Calculated properties

| formula | method | remark | result |
|---|---|---|---|
| film of HfRh3 on Ge(111) | r²SCAN | - | interfacial energy γ 0.45 J/m2 |
| InSe(0001) [R3m] on BaSe3(101) [P-42_1m] | r2SCAN+rVV10 | - | ideal work of separation 0.29 J/m2; shortest distance across the interface 3.21 Å; interfacial dipole 0.28 eV |
| Al2O3 with a crystalline Ti3NbN4 metal gate, with 7 O/nm² at the interface | r²SCAN | a learned potential made the glass | vacuum WF of the gate electrode with the dielectric removed 6.096 eV |
| amorphous BaSiO3 on GaN | r2SCAN with hybrid band edges | a learned potential made the glass; this method failed a lab check: barrier for electrons | ΔE_c (BaSiO3 relative to GaN) 2.419 eV |
| junction between In0.5625Ga0.4375As0.5P0.5 and In0.4375Ga0.5625As0.5625P0.4375, pseudomorphic on GaAs0.75Sb0.25(001) | HSE06 + SOC | - | ΔE_c (In0.4375Ga0.5625As0.5625P0.4375 relative to In0.5625Ga0.4375As0.5P0.5) 0.025 eV; ΔE_v (In0.5625Ga0.4375As0.5P0.5 relative to In0.4375Ga0.5625As0.5625P0.4375) -0.016 eV; calculated band gap of In0.5625Ga0.4375As0.5P0.5 1.188 eV; calculated band gap of In0.4375Ga0.5625As0.5625P0.4375 1.197 eV |
| GaP0.9375Sb0.0625/AlP on GaP(110) | HSE06 + SOC | - | ΔE_c (AlP relative to GaP0.9375Sb0.0625) -0.538 eV; ΔE_v (GaP0.9375Sb0.0625 relative to AlP) 0.858 eV; calculated band gap of GaP0.9375Sb0.0625 1.874 eV; calculated band gap of AlP 2.193 eV |
| film of VN on GaSb(100) | r2SCAN with HSE06 band edges | this method failed a lab check: a barrier's change between two contacts on one III–V crystal; this method failed a lab check: a barrier's change between two nitrides or other such compounds on Si or Ge | Schottky barrier height for electrons 0.42 eV; Schottky barrier height for holes 0.11 eV |
| Re(0001) deposited on rutile-type SiO2(110) | r2SCAN+rVV10 | this method failed a lab check: a work of adhesion's change between two substrates | ideal work of separation 1.30 J/m2; interfacial work of adhesion (bounded above by 2γ of the metal) 1.30 J/m2; contact angle θ 126 degrees |
| film of MoN on β-Ga2O3(010) | r2SCAN with HSE06 band edges | this method failed its lab check | Schottky barrier height for electrons 0.09 eV; Schottky barrier height for holes 4.10 eV |
| HfO2(010) [Pbca] on TaC(100) [Fm-3m] | r2SCAN+rVV10 | an idealized interface; this method failed its lab check | inverse interface capacitance (electronic response only) -0.3 m²/F; clamped-ion equivalent oxide thickness change ΔEOT -0.1 Å |
| amorphous B0.7Hf0.3O1N0.43 on GaN | r2SCAN with hybrid band edges | a learned potential made the glass; this method failed a lab check: barrier for electrons | ΔE_c (B0.7Hf0.3O1N0.43 relative to GaN) 2.742 eV |
| film of Y2C on β-Ga2O3(100) | r²SCAN | - | interfacial energy γ -5.72 J/m2 |
| Ta5Si3 on AlGaN2(000-1) | r²SCAN | - | interfacial energy γ 2.09 J/m2 |
| film of IrSi on ZnTe(110) | r2SCAN with HSE06 band edges | this method failed a lab check: a barrier's change between two contacts on one III–V crystal; this method failed a lab check: a barrier's change between two nitrides or other such compounds on Si or Ge | Schottky barrier height for electrons 1.14 eV; Schottky barrier height for holes 0.82 eV |
| film of PtSi on Si(100), with segregated Mg | r²SCAN | - | interfacial energy γ 0.58 J/m2 |
| Ta(110) [Im-3m] on CaSnO3(10-14) [R-3] | r2SCAN+rVV10 | this method failed a lab check: work of separation | ideal work of separation 3.15 J/m2 |
| SrCN2(01-12) [R-3m] on Ba2ZnO3(001) [C2/c] | r2SCAN+rVV10 with HSE06 band edges | - | ΔE_v (SrCN2 relative to Ba2ZnO3) 0.61 eV; ΔE_c (SrCN2 relative to Ba2ZnO3) 0.55 eV |
| In(101) deposited on CaWO4(112) | r2SCAN+rVV10 | this method failed a lab check: a work of adhesion's change between two substrates | ideal work of separation 0.39 J/m2; interfacial work of adhesion (bounded above by 2γ of the metal) 0.39 J/m2; contact angle θ 104 degrees |
| Ir(111) on WO3(−101) (monoclinic tungsten trioxide structure) | r2SCAN+rVV10 | - | interfacial distance 2.00 Å |
| film of Ni3Ge on 4H-SiC(000-1) | r²SCAN | - | interfacial energy γ 1.11 J/m2 |
| HfO2 with a V3Ba metal gate | r²SCAN | a learned potential made the glass | vacuum WF of the gate electrode with the dielectric removed 2.465 eV; unrelaxed W_ad 2.374 J/m2 |
| Ta2Si on Si(001), with segregated Ge | r2SCAN with HSE06 band edges | this method failed its lab check | Schottky barrier height for electrons 0.38 eV; Schottky barrier height for holes 0.74 eV |
| Fm-3m Pt(110) on C2/m In2Ge2O7(110) | r2SCAN+rVV10 | - | shortest distance across the interface 2.10 Å; interfacial dipole -0.16 eV |
| Fddd TiSi2(111) on Fm-3m Au(111) | r2SCAN+rVV10 | - | ideal work of separation 2.03 J/m2; shortest distance across the interface 2.34 Å; contact potential difference (CPD) -0.70 eV |